DFT results

At the r2SCAN+U level, CaAgCoF₆ (P2₁/c) shows a calculated density of 4.36 g cm⁻³ and an energy relative to competing phases of 23 meV/atom.

At the DFT-r2SCAN level, Ca2Si3S (P-3m1) shows a calculated density of 2.45 g cm⁻³, an energy relative to competing phases of 21 meV/atom, a crystal binding energy relative to isolated atoms of 4.54 eV/atom and a density of states at the Fermi energy of 0.01 per eV per atom.

According to DFT-r2SCAN, Cu₅O₄F (Pma2) has a calculated density of 6.04 g cm⁻³, an energy relative to competing phases of 39 meV/atom, a crystal binding energy relative to isolated atoms of 4.03 eV/atom and a density of states at the Fermi energy of 0.05 per eV per atom.

At the r2SCAN+rVV10 level, BaCr₂Te₄ (Pnma) shows a calculated density of 6.29 g cm⁻³, an energy relative to competing phases of 22 meV/atom and a crystal binding energy relative to isolated atoms of 3.73 eV/atom.

According to DFT-r2SCAN, Cu2AuGe (Pmma) has a calculated density of 10.41 g cm⁻³, an energy relative to competing phases of 37 meV/atom, a crystal binding energy relative to isolated atoms of 3.77 eV/atom and a density of states at the Fermi energy of 0.23 per eV per atom.

At the r2SCAN+rVV10 level, Rh₂ZrS₅ (C2/c) shows a calculated density of 5.15 g cm⁻³, an energy relative to competing phases of 148 meV/atom, a crystal binding energy relative to isolated atoms of 5.06 eV/atom and a density of states at the Fermi energy of 0.08 per eV per atom.

At the r2SCAN+rVV10 level, Sc2MgGeP4 (P21/m) shows a calculated density of 3.34 g cm⁻³, an energy relative to competing phases of 68 meV/atom, a crystal binding energy relative to isolated atoms of 4.55 eV/atom and a density of states at the Fermi energy of 0.09 per eV per atom.

According to r2SCAN+rVV10, Cu₄SnO₄ (P1) has a calculated density of 7.32 g cm⁻³, an energy relative to competing phases of 80 meV/atom, a crystal binding energy relative to isolated atoms of 4.42 eV/atom and a density of states at the Fermi energy of 0.12 per eV per atom.

At the r2SCAN+U level, YNiCoO4 (Pnma) shows a calculated density of 6.10 g cm⁻³.

According to r2SCAN+rVV10, LaAlGeS₅ (P2₁/c) has a calculated density of 3.48 g cm⁻³ and a crystal binding energy relative to isolated atoms of 4.74 eV/atom.

According to r2SCAN+rVV10, Ni₄Bi₂S (P6₃/mmc) has a calculated density of 10.37 g cm⁻³, an energy relative to competing phases of 197 meV/atom, a crystal binding energy relative to isolated atoms of 3.95 eV/atom and a density of states at the Fermi energy of 0.74 per eV per atom.

At the r2SCAN+rVV10 level, Ni₃P₂ (P3̄m1) (non-spin-polarized) shows a calculated density of 6.59 g cm⁻³, a crystal binding energy relative to isolated atoms of 4.73 eV/atom and a density of states at the Fermi energy of 0.497 per eV per atom.